With r2SCAN+rVV10, we obtain for Sr$_{3}$I$_{5}$Br [P2/m, monoclinic] a formation energy per atom of -2.0 eV/atom. Calculations on PuRu$_{2}$SiC [Cmcm, orthorhombic] with r²SCAN yield an occupied Si 3p band center relative to the Fermi level of -3.67 eV, a number of 2p electrons per carbon atom in filled states of 2.9 and an occupied C 2p band center relative to the Fermi level of -4.25 eV. With r²SCAN, we obtain for MgPtTeO$_{6}$ [P$\bar{3}$1c, trigonal] a bulk modulus B$_{0}$ of 134 GPa. With r²SCAN, we obtain for Mg8RhAg2 [Immm] a 400–700 nm absorption cross section per volume of a sphere in water in the small-particle limit of 15 μm²/μm³ and a 700–1350 nm absorption cross section per volume of a sphere in water in the small-particle limit of 4.2 μm²/μm³.